Computed values

According to HSE06, substitutional Re on the Si site in alpha-quartz O2Si (charge +1, spin 1, about C2 symmetry, nucleus: O with 2 Si at 1.60 to 1.62 Å, 3.99 Å from the atom with the most spin, mean of 2 alike) has an isotropic ¹⁷O hyperfine coupling a of -0.39 MHz, an axial ¹⁷O hyperfine coupling b (A∥ = a + 2b) of -0.34 MHz, a quadrupole coupling eQVzz/h of ¹⁷O of -5.42 MHz, a field-gradient asymmetry η of 0.25, a net spin on the atom (in its Voronoi cell) of 0.002 electrons and a net p spin on the atom (in its PAW sphere) of 0.002 electrons.
At the HSE06 on r2SCAN+rVV10 geometries level, a bilayer of MoSiGeN4 (N-Si-N-Mo-N-Ge-N from the bottom) on MoSiGeN4 (N-Ge-N-Mo-N-Si-N from the bottom) in AbBcBbA BcCaCcB stacking (stacking listed bottom to top, anions in uppercase) (remark: not checked against measurements) shows a theoretical band gap of 1.7 eV.
According to HSE06 on r2SCAN geometries, a Ga atom (bonded to 4 O; to 5 O without the defect; 2.58 Å from the defect) at interstitial H (charge -1; as H on metal; nearest metals Ga at 1.5 Å, Ga at 2.6 Å, Ga at 2.7 Å, In at 2.8 Å and Ga at 3.1 Å) in In-Ga-O in the amorphous phase (In:Ga at. ratio 1:5) (remark: such values missed their lab check; a learned potential made the glass; usually not the lowest form at this charge; includes a lasting rearrangement of the glass) has a quadrupole coupling C_Q of ⁷¹Ga of -15.0 MHz.
According to r2SCAN ΔSCF, a Ga atom (neighbours O at 1.79, 1.87, 1.87 and 2.00 Å; nearest metal In at 3.01 Å; 2.3 Å from the defect) at an O vacancy (charge +2; the missing O was bonded to 1 In and 3 Ga; nearest metals Ga at 2.2 Å, Ga at 2.3 Å, Ga at 2.3 Å, In at 2.7 Å and Ga at 3.0 Å) in In-Ga-O in the amorphous phase (In:Ga at. ratio 1:1) (remark: not checked against measurements; a learned potential made the glass; without the cell's charged background, about 0.2 eV higher per unit of positive charge) has a core-level Ga 2p binding-energy shift (relative to its element's mean in the defect-free film) of 0.47 eV.
According to ωB97M-V/SMD//B3LYP-D4, hydrated F⁻ cleaving the Si-Si bond of Si(OH)3-Si(OH)3, a cluster model of silicon (plus 3 explicit H2O, etchant conc. 1 M, proceeding associatively) (remark: this method missed its lab check) has a Gibbs energy barrier at 25 °C (largest rise from the reactants or any minimum reached first) of 61.9 kJ/mol, a log10 of the Eyring rate per bond in s⁻¹ (25 °C, 1 mol/L of etchant) of 1.9 and a log10 of the second-order Eyring rate constant per bond in L mol⁻¹ s⁻¹ (25 °C, dilute limit) of 1.9.
According to HSE06 on r2SCAN geometries, an O atom (bonded to 4 Zn at 1.98 to 2.14 Å) in In-Zn-O in the amorphous phase (In:Zn at. ratio 1:5) (sample 5, generated by quenching, no defect introduced) (remark: such values missed their lab check; a learned potential made the glass; the sign means little, as η is near 1) has a quadrupole coupling C_Q of ¹⁷O of -3.59 MHz.
At the r2SCAN+rVV10//rev-vdW-DF2 level, Sc(Me-amd)Cp2 adsorbed on Al/Sc-terminated Al3Sc(111) precovered with 2.0 (Cp) per nm² (2.03 nm² cell, Me-amd: N,N'-dimethylacetamidinate) (remark: the same calculation in rev-vdW-DF2 missed its lab check on clean surfaces) shows an adsorption energy (negative if bound) of -1.05 eV and a change in adsorption energy from the clean surface (positive if weaker) of 0.25 eV.
At the r2SCAN ΔSCF on r2SCAN+rVV10 geometries level, a C atom (bonded to 2 H, N and C) of intact adsorbed (3-aminopropyl)triethoxysilane on (-111)-oriented monoclinic ZrO2 after surface hydroxylation (4.5 × 10¹⁴ OH/cm² in bridging sites) (coverage 0.75 × 10¹⁴ cm⁻²) (remark: its lab check passed, but had no case like this; a bond of the surface opens) shows a core-level C 1s binding energy (from the vacuum level of the adsorbate-free surface, calibrated to one measured line) of 290.58 eV.
According to r²SCAN, an O atom (bonded to 2 Ga and 1 Zn at 1.83 to 1.97 Å) in amorphous Ga-Zn oxide (Ga:Zn = 2:1) (defect-free, quenched sample 5) (remark: such values missed their lab check; a learned potential made the glass) has a quadrupole coupling C_Q of ¹⁷O of 5.10 MHz and a field-gradient asymmetry η of 0.29.
According to LAK ΔSCF on r2SCAN geometries, the nearest metal to an H on metal at an O vacancy holding one H (charge -1; with two electrons trapped on metals) in amorphous 1:1:4 indium-gallium-zinc oxide (remark: not checked against measurements; a learned potential made the glass; most sites may ionize in a larger cell; some sites include a lasting rearrangement of the glass; most sites are probably less stable than at charge +1) has a scatter (1σ) of the core-level Ga 2p binding-energy shift (over 5 sites where that is Ga) of 0.22 eV and a scatter (1σ) of the core-level Zn 2p binding-energy shift (over 16 sites where that is Zn) of 0.28 eV.
According to rev-vdW-DF2//r2SCAN+rVV10, the reaction HCl(g) → HCl(surface, split or whole) on initially bare rutile GeO2(110), after adsorbing 1.9 HCl per nm² (1.07 nm² cell) (remark: not checked against measurements; sensitive to the slab's thickness) has a mean reaction energy (from zero up to this coverage) of -1.57 eV and a mean reaction energy (from 0.9 per nm² up to this coverage) of -1.56 eV.
According to HSE06//r2SCAN+rVV10, the reaction O(surface) + H2S(g) → S(surface) + H2O(g) on initially bare rutile SnO2(110), after replacing 1.6 O per nm² by S (cell area 1.29 nm²) (remark: not checked against measurements; sensitive to the slab's thickness) has a mean reaction energy (from zero up to this coverage) of -0.73 eV and a mean reaction energy (from 0.8 per nm² up to this coverage) of -0.69 eV.